{"compound": "(101) facet of SiO₂ in the α-cristobalite phase capped with 4.9 F per nm²", "system": "N atom (bonded to 2 C and Si, and to Si of the surface) of intact adsorbed SiMe3(NMe2), θ = 0.61 nm⁻²", "method": "HSE06 ΔSCF on r2SCAN+rVV10 geometries", "remark": "not checked against measurements", "N 1s core-electron binding energy (CEBE) relative to that of N with 2 C and one Si as bonded neighbours in the free Me3SiNMe2 molecule [eV]": 2.13}
{"compound": "bare CoSi₂(111) slab whose topmost trilayer is Si–Co–Si", "system": "N atom (bonded to 2 C and Si, and to Si of the surface) of intact adsorbed SiH3(NEt2), θ = 0.91 nm⁻²", "method": "r2SCAN ΔSCF on r2SCAN+rVV10 geometries", "remark": "not checked against measurements; at best metastable, as a reacted form is lower", "core-level N 1s binding-energy shift (relative to N bonded to 2 C and Si in gaseous SiH3(NEt2), after adding the adsorbate-free surface's work function) [eV]": 0.83, "initial-state part of the N 1s shift (relative to N bonded to 2 C and Si in gaseous SiH3(NEt2), after adding the adsorbate-free surface's work function) [eV]": 3.45, "final-state (screening) part of the N 1s shift (relative to N bonded to 2 C and Si in gaseous SiH3(NEt2), after adding the adsorbate-free surface's work function) [eV]": -2.62}
{"compound": "α-aluminium oxide", "space_group": "R-3c", "system": "point defect Nᵢ, charge -1, atom: N with 1 O at 1.50 Å and 3 Al at 1.84 to 1.90 Å, part of the defect", "method": "r2SCAN ΔSCF", "remark": "such values missed their lab check", "N 1s XPS chemical shift vs. N on the O site (q = -1) [eV]": 2.03, "N 1s BE shift due to initial-state effects, relative to the N-on-O defect at q = -1 [eV]": 1.90, "core-hole screening contribution to the N 1s binding-energy shift with respect to substitutional N_O with charge -1 [eV]": 0.13}
{"compound": "Mo(110), with half a layer of O in threefold hollows (2×1)", "system": "N atom (bonded to 2 C) of intact adsorbed 1,2,4-triazole, coverage 0.89 per nm²", "method": "RPBE ΔSCF on r2SCAN+rVV10 geometries", "remark": "not checked against measurements", "core-level N 1s binding-energy shift (relative to N bonded to 2 C in gaseous triazole, after adding the adsorbate-free surface's work function) [eV]": -0.97}
{"compound": "bare amorphous InGaZnO4", "system": "N atom (bonded to 2 C and Hf, and to In of the surface) of intact adsorbed Hf(NMe2)4, coverage 0.86 per nm²", "method": "HSE06 ΔSCF on r2SCAN+rVV10 geometries", "remark": "not checked against measurements; one small patch, and a learned potential made the glass; partly dissociated, with a bond stretched by over 18%", "N 1s core-electron binding energy shift (ΔCEBE) relative to N coordinated by 2 C and one Hf in the free TDMAH molecule [eV]": 1.00}
{"compound": "Ru(0001)-(2×2) with 0.25 ML of O in hcp sites", "system": "N atom (in C6H18N3Ti; bonded to 2 C and Ti, and to Ru of the surface) of the adsorbed product of the step Ti(NMe2)4 → Ti(NMe2)3* + NMe2*, θ = 0.99 nm⁻²", "method": "r2SCAN ΔSCF on r2SCAN+rVV10 geometries", "remark": "not checked against measurements; the product may have lower forms", "XPS chemical shift of N 1s relative to nitrogen bonded to 2 C and Ti in gaseous tetrakis(dimethylamido)titanium, corrected by adding the adsorbate-free substrate's work function [eV]": 0.51, "initial-state part of the N 1s shift (relative to N bonded to 2 C and Ti in gaseous Ti(NMe2)4, after adding the adsorbate-free surface's work function) [eV]": 2.77, "final-state (screening) part of the N 1s shift (relative to N bonded to 2 C and Ti in gaseous Ti(NMe2)4, after adding the adsorbate-free surface's work function) [eV]": -2.26}
{"compound": "wurtzite gallium(III) nitride", "system": "point defect Ruᵢ, charge +2, atom: N with 4 Ga at 1.98 to 2.06 Å and 1 Ru at 2.25 Å, 2.2 Å from the defect", "method": "PBEsol ΔSCF on r2SCAN geometries", "remark": "such values missed their lab check", "N 1s BE shift vs. pristine crystal [eV]": 1.13}
{"compound": "Si₃N₄/Al₀.₂₅Ga₀.₇₅N system (polar Al₀.₂₅Ga₀.₇₅N orientations)", "system": "N atom (bonded to 3 Ga at 1.86 to 1.87 Å; 5.6 Å from the defect's centre; 0.8 Å into the Al0.25Ga0.75N from the interface at the N face (000-1) of Al0.25Ga0.75N) at an N vacancy (charge -1; 1.4 Å into the amorphous Si3N4 from the interface at the N face (000-1) of Al0.25Ga0.75N) in a stack", "method": "PBEsol ΔSCF on HSE06 geometries", "remark": "atoms' shifts narrowly missed their lab check; one small model of the interface; not converged with the cell's size", "N 1s BE shift vs. the same atom without the defect [eV]": -0.36, "N 1s ΔBE, initial-state part (with defect minus without, same atom) [eV]": -0.39}
{"compound": "clean Al(111) surface", "system": "N atom (bonded to 2 C and Si, and to Al of the surface) of intact adsorbed SiMe3(NMe2), θ = 0.91 nm⁻²", "method": "RPBE ΔSCF on r2SCAN+rVV10 geometries", "remark": "not checked against measurements; the hole is probably overscreened in this small cell", "shift in nitrogen 1s binding energy, after adding the work function of the surface without adsorbate, from that of N bonded to 2 C and one Si in N,N-dimethyltrimethylsilylamine vapour [eV]": 0.36}
{"compound": "bare Rh(111)", "system": "N atom (in C4H12N2Si; bonded to 2 C and Si, and to Rh of the surface) of reacted SiH2(NMe2)2 (split into C4H12N2Si (on Rh) and 2 × H (on Rh)), coverage 1.01 per nm²", "method": "r2SCAN ΔSCF on r2SCAN+rVV10 geometries", "remark": "not checked against measurements; other products may be lower", "core-level N 1s binding-energy shift (relative to N bonded to 2 C and Si in gaseous SiH2(NMe2)2, after adding the adsorbate-free surface's work function) [eV]": 0.03, "initial-state part of the N 1s shift (relative to N bonded to 2 C and Si in gaseous SiH2(NMe2)2, after adding the adsorbate-free surface's work function) [eV]": 2.84, "final-state (screening) part of the N 1s shift (relative to N bonded to 2 C and Si in gaseous SiH2(NMe2)2, after adding the adsorbate-free surface's work function) [eV]": -2.81}
{"compound": "bare Ir(111)", "system": "N atom (bonded to 3 Ir of the surface) of adsorbed atomic N, coverage 0.98 per nm²", "method": "RPBE ΔSCF on r2SCAN+rVV10 geometries", "remark": "not checked against measurements", "N 1s BE shift from N with 3 bonded H neighbors in NH₃ vapor (WF of the adsorbate-free surface added) [eV]": -2.60}
{"compound": "wurtzite aluminum nitride", "space_group": "P6₃mc", "system": "O_N-Vac_N associate, charge 0, atom: N with 4 Al at 1.88 to 1.93 Å, 3.0 Å from the defect", "method": "r2SCAN ΔSCF", "remark": "such values missed their lab check", "N 1s BE shift vs. pristine crystal [eV]": 0.00, "N 1s BE shift due to initial-state effects, relative to the perfect lattice [eV]": 0.19, "final-state contribution to the N 1s core-level shift relative to the perfect crystal [eV]": -0.19}
{"compound": "clean NiSi(010) (Pnma setting, b the shortest axis)", "system": "N atom (bonded to 2 N, and to Si of the surface) of intact adsorbed benzotriazole, θ = 0.89 nm⁻²", "method": "r2SCAN ΔSCF on r2SCAN+rVV10 geometries", "remark": "not checked against measurements; the thin slab distorts; the surface is metastable, as it has a lower form", "core-level N 1s binding-energy shift (relative to N bonded to 2 N in gaseous benzotriazole, after adding the adsorbate-free surface's work function) [eV]": -1.97, "initial-state part of the N 1s shift (relative to N bonded to 2 N in gaseous benzotriazole, after adding the adsorbate-free surface's work function) [eV]": 0.89, "final-state (screening) part of the N 1s shift (relative to N bonded to 2 N in gaseous benzotriazole, after adding the adsorbate-free surface's work function) [eV]": -2.86}
{"compound": "hydroxylated monoclinic HfO2(-111), with 2.3 terminal OH and 2.3 bridging OH per nm²", "system": "N atom (in C10H24MoN3; bonded to C and Mo) of the adsorbed product of the step O-H* + Mo(NtBu)2(NMe2)2 → O-Mo(NtBu)2(NMe2)* + HNMe2, coverage 0.76 per nm²", "method": "r2SCAN ΔSCF on r2SCAN+rVV10 geometries", "remark": "not checked against measurements; the product may have lower forms", "core-level N 1s binding-energy shift (relative to N bonded to C and Mo in gaseous Mo(NtBu)2(NMe2)2) [eV]": 0.55, "initial-state part of the N 1s shift (relative to N bonded to C and Mo in gaseous Mo(NtBu)2(NMe2)2) [eV]": 1.50, "final-state (screening) part of the N 1s shift (relative to N bonded to C and Mo in gaseous Mo(NtBu)2(NMe2)2) [eV]": -0.95}
{"compound": "pseudomorphic Al0.5Ga0.5N on GaN(0001)", "system": "N atom (bonded to 1 Al at 1.90 Å and 3 Ga at 1.96 Å; 1.0 Å into the Al0.5Ga0.5N from the interface at the Ga face (0001) of GaN) in a stack", "method": "r2SCAN ΔSCF on HSE06 geometries", "remark": "atoms' shifts narrowly missed their lab check; one small model of the interface; the alloy is an ordered stand-in; includes this model's interface dipole", "N 1s BE shift (reference: mean peak position inside the GaN) [eV]": 0.04}
{"compound": "amorphous Al₂O₃ on an amorphous Si₃N₄ substrate", "system": "N atom (bonded to 1 Si at 1.71 Å and 3 Al at 1.85 to 1.98 Å; 0.6 Å into the amorphous Al2O3 from the interface) in a stack", "method": "r2SCAN ΔSCF on HSE06 geometries", "remark": "atoms' shifts narrowly missed their lab check; one small model of the interface; the band offset between the layers probably has the wrong sign", "EB − ⟨EB⟩ for N 1s (average taken inside the amorphous Si₃N₄) [eV]": -0.01}
{"compound": "a-HfO₂ between two TiN(001) contacts (5.2 extra O/nm²)", "system": "N atom (bonded to 1 C at 1.37 Å, 2 Ti at 2.00 to 2.14 Å and 1 Hf at 2.44 Å; bonded to the added C; 1.2 Å outside the electrode's outer plane) at C on O's site (in the electrode's outer plane) in a stack", "method": "PBEsol ΔSCF on r2SCAN geometries", "remark": "atoms' shifts narrowly missed their lab check; one small model of the interface; the stack has a lower, rebuilt form; includes a wider rearrangement of the stack; atoms move off their sites", "N 1s BE shift vs. the same atom without the defect [eV]": 0.48, "N 1s ΔBE, initial-state part (with defect minus without, same atom) [eV]": 0.41, "final-state component of the N 1s CLS vs. the same atom in the defect-free cell [eV]": 0.07}
{"compound": "bare monoclinic ZrO2(-111)", "system": "N atom (in C9H24HfN3; bonded to 2 C and Hf, and to Zr of the surface; one of 2 alike) of the adsorbed product of the step Hf(NEtMe)4 → Hf(NEtMe)3* + NEtMe*, coverage 0.75 per nm²", "method": "PBEsol ΔSCF on r2SCAN+rVV10 geometries", "remark": "not checked against measurements; the product may have lower forms", "nitrogen 1s core-level shift (CLS) from the N site with 2 C and one Hf as nearest neighbours in an isolated Hf(NEtMe)4 molecule [eV]": 0.16}
{"compound": "SiO₂/Al₀.₂₅Ga₀.₇₅N system (polar Al₀.₂₅Ga₀.₇₅N orientations)", "system": "N atom (bonded to 1 H at 1.02 Å, 2 Al at 1.90 Å and 1 Ga at 1.95 Å; 0.9 Å into the Al0.25Ga0.75N from the interface at the N face (000-1) of Al0.25Ga0.75N) in a stack", "method": "r2SCAN ΔSCF on HSE06 geometries", "remark": "atoms' shifts narrowly missed their lab check; one small model of the interface", "N 1s BE shift (reference: mean peak position inside the Al₀.₂₅Ga₀.₇₅N) [eV]": 0.80}
{"compound": "zincite (zinc(II) oxide)", "system": "In_Zn-N_O associate, charge 0, atom: N with 3 Zn at 1.93 Å and 1 In at 2.04 Å, part of the defect", "method": "HSE06 ΔSCF on r2SCAN geometries", "remark": "such values missed their lab check", "N 1s XPS chemical shift vs. N on the O site (q = -1) [eV]": 1.02}
{"compound": "β-silicon nitride", "system": "C_Si-Hᵢ associate, charge +1, atom: N with 1 H at 1.01 Å and 2 Si at 1.70 Å, 1.0 Å from the defect", "method": "r2SCAN ΔSCF", "remark": "such values missed their lab check", "N 1s core-level shift relative to the same site in the perfect crystal [eV]": 0.37, "N 1s core-level binding energy shift relative to the average over N sites in the perfect crystal [eV]": 0.07, "initial-state component of the nitrogen 1s XPS chemical shift, referenced to the same crystallographic site in the defect-free host [eV]": 0.09, "core-hole screening component of the nitrogen 1s XPS chemical shift vs. the same crystallographic site in the defect-free crystal [eV]": 0.28}
{"compound": "amorphous HfO2 and amorphous SiO2 between TiN(001) electrodes with 1.7 more O per nm²", "system": "N atom (bonded to 5 Ti at 2.03 to 2.13 Å; 3.5 Å from the defect's centre; in the electrode's outer plane against the amorphous HfO2) at Si on Hf's site (3.4 Å into the amorphous HfO2 from the electrode's outer plane) in a stack", "method": "r2SCAN ΔSCF", "remark": "atoms' shifts narrowly missed their lab check; one small model of the interface; includes a wider rearrangement of the stack", "N 1s BE shift vs. the same atom without the defect [eV]": -0.25}
{"compound": "adsorbate-free cubic-phase TaN(100) with structural distortion", "system": "N atom (bonded to N and O, and to Ta of the surface) of intact adsorbed N2O, θ = 0.65 nm⁻²", "method": "RPBE ΔSCF on r2SCAN+rVV10 geometries", "remark": "not checked against measurements; the thin slab distorts; the surface is metastable, as it has a lower form; the slab is probably too thin, so it may be 0.4 eV off; at best metastable, as a reacted form is lower", "core-level N 1s binding-energy shift (relative to N bonded to N and O in gaseous N2O, after adding the adsorbate-free surface's work function) [eV]": -9.55}
{"compound": "diamond cubic silicon", "space_group": "Fd-3m", "system": "N_Si-Sn_Si associate, charge -1, atom: N with 3 Si at 1.83 to 1.84 Å, part of the defect", "method": "r2SCAN ΔSCF", "remark": "such values missed their lab check; one k-point can split like atoms by about 0.3 eV", "N 1s XPS chemical shift vs. N on the Si site (q = -1) [eV]": -0.11, "N 1s BE shift due to initial-state effects, relative to the N-on-Si defect at q = -1 [eV]": -0.03, "core-hole screening contribution to the N 1s binding-energy shift with respect to substitutional N_Si with charge -1 [eV]": -0.08}